First-principles data

MoFeB<sub>8</sub> in C2/m, no. 12 (-2.25% strain applied along the [010] axis) was studied in TPSS, where its density of states N(E) averaged over approximately E<sub>F</sub> ± 0.2 eV equals 0.115 states/eV per atom.
CoBC in P-6m2, no. 187 (pressurized to 6 GPa) was studied in WC, where its density of states N(E) averaged over approximately E<sub>F</sub> ± 0.2 eV equals 0.995 states/eV per atom, its mean carrier speed at the Fermi energy equals 1.993 10⁵ m/s, its near-E<sub>F</sub> spin polarization equals -85.09 % and its max. atomic spin moment m<sub>s</sub> equals 1.508 Bohr magnetons.